DFT results

When monoclinic CoNiPd2Si4 (space group Pm, #6) is calculated with AM05 (remark: doubtful: it includes the strain energy of another functional's geometry), the formation energy per atom is -0.6 eV/atom.
We ran AM05 on MgGa2Te4 (space group Ama2) (remark: doubtful: it includes the strain energy of another functional's geometry) and found that its formation energy per atom is -0.4 eV/atom.
We ran PBEsol on orthorhombic Mg2N4PTi (space group Fmm2, #42) and found that its formation energy per atom is -1.0 eV/atom.
We ran AM05 on monoclinic SSeSn3Te (space group C2/m, #12) (C2 chemical order, 57% hetero-pairs) (remark: doubtful: it includes the strain energy of another functional's geometry) and found that its formation energy per atom is -0.3 eV/atom.
When KBaP (space group F-43m) is calculated with AM05 (remark: doubtful: it includes the strain energy of another functional's geometry), the formation energy per atom is -0.6 eV/atom.
We ran r2SCAN+D3(BJ) on InSiTe3 (space group P-31m) and found that its formation energy per atom is -0.3 eV/atom.
When Ruddlesden–Popper potassium tetrafluoronickelate(II) is calculated with HSE06 (remark: not the ground state; doubtful: it includes the strain energy of another functional's geometry), the formation energy per atom is -2.7 eV/atom.
When monoclinic B5GaN3Sb3 (space group Cm, #8) is calculated with PBEsol, the formation energy per atom is 0.0 eV/atom.